Computed values

When GaBP2 (space group P-4m2) is calculated with DFT-PBEsol, the calculated direct band gap is 0.625 eV. We ran CHGNet 0.3.0+D3(BJ) (machine-learned potential) on γ-TaNO (under biaxial strain of -2.4% in the (001) plane, other dimensions fixed) and found that its strain energy is 22.70 meV per atom and its mean biaxial stress (tension positive) is -11.96 GPa.